{"formula": "CdZn(NH2)F3", "sg": "Pmn21", "xc": "DFT-HSE06", "theoretical bandgap energy [eV]": 4.45}
{"formula": "K1 Te3 Th2 (01-12) surface", "sg": "P-3m1", "xc": "DFT-r2SCAN", "work function Φ [eV]": 2.82}
{"formula": "Al2 Be1 O6 Si1 (121) surface", "sg": "Pmna", "xc": "DFT-r2SCAN", "γ_surf [J m-2]": 1.76}
{"formula": "GaTa3Se6", "sg": "P6322", "case": "(0001) surface, slab: large", "xc": "RPBE", "E_ads of OH (RPBE) [eV]": 0.45}